formula; symmetry; theory; result; measured
Sn2GeSe6; C2/m, No. 12; PBE+D3(BJ); "shear modulus (VRH average) 17.70 GPa; Young's modulus E in the Hill approximation 45.18 GPa; Poisson's ratio from the Hill-averaged bulk and shear moduli 0.276"; -
Hf2Zr3SiCN3; Imm2; PET-MAD-S 1.6 (machine-learned potential); "shear modulus (VRH average) 126.8 GPa; Young's modulus E in the Hill approximation 311.8 GPa; maximum phonon frequency at Γ (simulation cell) 582.4 cm⁻¹; Poisson's ratio from the Hill-averaged bulk and shear moduli 0.230; polycrystalline longitudinal elastic wave velocity vl 6.439 km/s; isotropic aggregate VS 3.815 km/s"; -
Ba2CaPbO; P4/mmm, No. 123; SevenNet-l3i5 (machine-learned potential); "shear modulus (VRH average) 17.41 GPa; Young's modulus E in the Hill approximation 44.96 GPa; maximum phonon frequency at Γ (simulation cell) 175.5 cm⁻¹"; -
PtCuSn2; P-3m1, No. 164; PET-OMAD-S (machine-learned potential); "shear modulus (VRH average) 36.71 GPa; Young's modulus E in the Hill approximation 98.49 GPa; C11 138.2 GPa; C12 90.73 GPa; C13 72.29 GPa; C33 188.1 GPa"; -
TaW2Mo3; Cmm2, No. 35; EAM (force field); "shear modulus (VRH average) 122.0 GPa; Young's modulus E in the Hill approximation 317.6 GPa"; -
LaLuZr2O7; Imma, No. 74; r2SCAN+rVV10; "shear modulus (VRH average) 93.38 GPa; Young's modulus E in the Hill approximation 238.6 GPa; maximum phonon frequency at Γ (simulation cell) 778.8 cm⁻¹"; -
Al4Sb2AsP; P-42m; PET-OMat-S (machine-learned potential); "shear modulus (VRH average) 34.37 GPa; Young's modulus E in the Hill approximation 86.40 GPa; maximum phonon frequency at Γ (simulation cell) 364.0 cm⁻¹; alloy formation enthalpy from the P-43m parent compounds Al4Sb3P and Al4As3P 18.36 meV atom⁻¹"; -
MoGeSi; I4mm, No. 107; MACE-MPA-0 (machine-learned potential); "shear modulus (VRH average) 143.7 GPa; Young's modulus E in the Hill approximation 344.2 GPa; C11 381.8 GPa; C12 116.4 GPa; C13 84.61 GPa; C33 372.0 GPa"; -
ordered PtGe0.5Si0.5; P21/m, No. 11; MACE-MPA-0 (machine-learned potential); "shear modulus (VRH average) 56.24 GPa; Young's modulus E in the Hill approximation 152.1 GPa; Poisson's ratio from the Hill-averaged bulk and shear moduli 0.352; polycrystalline longitudinal elastic wave velocity vl 4.388 km/s; isotropic aggregate VS 2.098 km/s; Debye temperature ΘD from the average sound velocity 279.1 K"; -
Ag2MgGeTeS3; Cc, No. 9; PET-MAD-S 1.6+D3(BJ) (machine-learned potential); "shear modulus (VRH average) 16.09 GPa; Young's modulus E in the Hill approximation 43.38 GPa; maximum phonon frequency at Γ (simulation cell) 390.0 cm⁻¹; alloy formation enthalpy from the Ama2 parent compounds Ag2MgGeS4 and Ag2MgGeTe4 15.30 meV atom⁻¹"; -
Rh3Cu2Pd; P-62m, No. 189; PET-OMat-S (machine-learned potential); "shear modulus (VRH average) 63.87 GPa; Young's modulus E in the Hill approximation 172.1 GPa; maximum phonon frequency at Γ (simulation cell) 227.6 cm⁻¹; alloy formation enthalpy from the P-6m2 parent compounds RhCu and RhPd -12.17 meV atom⁻¹"; -
In3PAs2; Imm2, No. 44; PET-OMAD-S (machine-learned potential); "shear modulus (VRH average) 27.09 GPa; Young's modulus E in the Hill approximation 70.03 GPa; Poisson's ratio from the Hill-averaged bulk and shear moduli 0.292; Vickers hardness HV from an empirical formula 4.091 GPa; polycrystalline longitudinal elastic wave velocity vl 4.162 km/s; isotropic aggregate VS 2.254 km/s"; -
zinc-blende AlP; -; CHGNet 0.3.0 (machine-learned potential); "shear modulus (VRH average) 7.40 GPa; Young's modulus E in the Hill approximation 21.64 GPa; C11 101.7 GPa; C12 89.77 GPa; C44 8.54 GPa; Poisson's ratio from the Hill-averaged bulk and shear moduli 0.462"; -
ordered Hf0.875Zr0.125Si; C2, No. 5; PET-OMat-S (machine-learned potential); "shear modulus (VRH average) 89.21 GPa; Young's modulus E in the Hill approximation 222.9 GPa; maximum phonon frequency at Γ (simulation cell) 406.6 cm⁻¹; alloy formation enthalpy from the Cmcm parent compounds ZrSi and HfSi -0.919 meV atom⁻¹"; -
Al4PAs3; Pmm2; GGA-PBE; "shear modulus (VRH average) 41.63 GPa; Young's modulus E in the Hill approximation 104.5 GPa; maximum phonon frequency at Γ (simulation cell) 403.3 cm⁻¹; Poisson's ratio from the Hill-averaged bulk and shear moduli 0.255; Vickers hardness HV from an empirical formula 6.286 GPa; polycrystalline longitudinal elastic wave velocity vl 6.186 km/s"; -
FeCoNi; I4mm, No. 107; MEAM (force field); "shear modulus (VRH average) 70.22 GPa; Young's modulus E in the Hill approximation 187.9 GPa; C11 345.7 GPa; C12 85.08 GPa; C13 148.3 GPa; C33 284.9 GPa"; FeCoNi (Fm-3m): shear modulus = 60 GPa (polycrystal), Young's modulus = 162 GPa (polycrystal)